Calculated properties

Within HSE06, an O dangling bond (backed by one Si) with added H near the interface of SiO2 on Si(001) (model 2) (a-SiO2 side of interface 2, d = 3.8 Å) (remark: one site in one model; shallow levels aren't counted; a lower structure may be missing) is found to have a stable charge across the gap of Si of 0.00 e.